Computed values

Pt (Fm-3m) was studied in r²SCAN, where its DOS within ~0.2 eV of E_F equals 1.760 states/eV per atom and its ⟨v_F⟩ equals 4.319 10⁵ m/s.
The (10-10) surface of CoNi2Al3 (P-3m1) (3.5 Å film) was studied in GGA-PBEsol, where its DOS within ~0.2 eV of E_F equals 0.601 states/eV per atom.
Within vdW-DF2, the tetragonal Cu2Sb(100) surface (P4/nmm) (thickness t = 7.9 Å) is found to have a DOS within ~0.2 eV of E_F of 0.365 states/eV per atom.
Within GGA-PBE, the tetragonal PtPb4(101) surface (P4/nbm) (thickness t = 6.7 Å) (remark: doubtful) is found to have a DOS within ~0.2 eV of E_F of 0.302 states/eV per atom.
Within PW91, tetragonal LaSbTe (P4/nmm) (remark: doubtful) is found to have a DOS within ~0.2 eV of E_F of 0.220 states/eV per atom.
Within GGA-PBEsol, tetragonal Hf2VRh (P4/mmm) is found to have a DOS within ~0.2 eV of E_F of 1.050 states/eV per atom and a ⟨v_F⟩ of 3.218 10⁵ m/s.
Within PW91, the B2 NiAl(110) surface (Pm-3m) (thickness t = 14.2 Å) is found to have a DOS within ~0.2 eV of E_F of 0.482 states/eV per atom.
Within GGA-PBEsol, the tetragonal BaCr2As2(101) surface (I4/mmm) (thickness t = 7.6 Å) (remark: not the ground state) is found to have a DOS within ~0.2 eV of E_F of 0.675 states/eV per atom, a spin polarization ratio near the Fermi energy of -10.75 % and a maximum local spin moment of 2.970 Bohr magnetons.
Within PBE+D3(BJ), a sheet of HfZrSe3Te (Pm) (1 layer) (remark: doubtful) is found to have a DOS within ~0.2 eV of E_F of 0.123 states/eV per atom.
A (100)-cut slab of CoGe (approx. thickness 11 Å, Ni instead of the outermost Co) was studied in GGA-PBEsol, where its DOS within ~0.2 eV of E_F equals 0.601 states/eV per atom.
the L1₀-ordered AuAg(110) surface (thickness t = 6.2 Å) was studied in GGA-PBE, where its DOS within ~0.2 eV of E_F equals 0.312 states/eV per atom.
trigonal InScNBi (P3m1) was studied in GGA-PBE, where its DOS within ~0.2 eV of E_F equals 0.426 states/eV per atom and its ⟨v_F⟩ equals 4.141 10⁵ m/s.
the rhombohedral FePd(11-20) surface (R-3m) (thickness t = 4.0 Å) was studied in DFT-LDA, where its DOS within ~0.2 eV of E_F equals 0.996 states/eV per atom, its spin polarization ratio near the Fermi energy equals -64.85 % and its maximum local spin moment equals 3.045 Bohr magnetons.
Within GGA-PBEsol, the hexagonal ordered Zr0.25Ti0.75(0001) surface (P63/mmc) (thickness t = 4.7 Å) is found to have a DOS within ~0.2 eV of E_F of 1.612 states/eV per atom.
Within DFT-LDA, a sheet of 1T-TaS2 (P-3m1) (2 layers) is found to have a DOS within ~0.2 eV of E_F of 0.486 states/eV per atom.
Within r²SCAN, the orthorhombic TaNb2C3(010) surface (Immm) (thickness t = 4.4 Å) is found to have a DOS within ~0.2 eV of E_F of 0.364 states/eV per atom.
the rhombohedral Ta2Nb2C3(11-20) surface (R3m) (thickness t = 7.8 Å) was studied in GGA-PBEsol, where its DOS within ~0.2 eV of E_F equals 0.644 states/eV per atom.
A two-dimensional structure of 1T-VTe2 (P-3m1) (4-layer stack) was studied in r2SCAN+D3(BJ), where its DOS within ~0.2 eV of E_F equals 0.667 states/eV per atom, its spin polarization ratio near the Fermi energy equals 75.34 % and its maximum local spin moment equals 1.608 Bohr magnetons.
A (010)-cut slab of TiSi (approx. thickness 8 Å, Hf instead of the outermost Ti) was studied in GGA-PBE, where its DOS within ~0.2 eV of E_F equals 0.603 states/eV per atom.
the rhombohedral ZrVC2(11-20) surface (R-3m) (thickness t = 6.2 Å) was studied in r²SCAN, where its DOS within ~0.2 eV of E_F equals 0.395 states/eV per atom.
Within GGA-PBEsol, the cubic Mo(111) surface (Im-3m) (thickness t = 5.4 Å) is found to have a DOS within ~0.2 eV of E_F of 1.263 states/eV per atom.
The (001) surface of Fe2As (P4/nmm) (11.6 Å film) was studied in GGA-PBEsol, where its DOS within ~0.2 eV of E_F equals 0.861 states/eV per atom, its spin polarization ratio near the Fermi energy equals -44.82 % and its maximum local spin moment equals 2.487 Bohr magnetons.
The (110) surface of Heusler LiPd2Ge (Fm-3m) (8.5 Å film) was studied in DFT-LDA, where its DOS within ~0.2 eV of E_F equals 0.387 states/eV per atom.
the tetragonal Ta2NbC3(001) surface (I4/mmm) (thickness t = 20.0 Å) was studied in PW91, where its DOS within ~0.2 eV of E_F equals 0.304 states/eV per atom.